Computed values

* (001)-oriented anatase TiO2 after surface hydroxylation (4.7 × 10¹⁴ terminal OH groups/cm²), Si atom (bonded to H and 3 Cl, and to O of the surface) of intact adsorbed SiHCl3, adsorption density 0.78 nm⁻²: PBEsol ΔSCF on r2SCAN+rVV10 geometries (remark: not checked against measurements; the real surface's full reconstruction is left out) EB(Si 2p3/2) − EB(Si 2p3/2 of gaseous SiHCl3, site bonded to H and 3 Cl) -1.53 eV
* hydroxylated α-cristobalite SiO2(101) (single silanols, 4.9 OH/nm²), Si atom (in C6H18ClGaSbSi2; bonded to 3 C and Sb; one of 2 alike) of the adsorbed product of the step O-GaCl2* + Sb(SiMe3)3 → O-GaCl(Sb(SiMe3)2)* + SiMe3Cl (earlier: GaCl3 monomer binds at O-H and loses Cl as HCl), adsorption density 0.61 nm⁻²: HSE06 ΔSCF on r2SCAN+rVV10 geometries (remark: not checked against measurements; the product may have lower forms; less sure, as electrons probably drifted into a level that the hole pulls down) core-level Si 2p3/2 binding-energy shift (relative to Si bonded to 3 C and Sb in gaseous Sb(SiMe3)3) 0.13 eV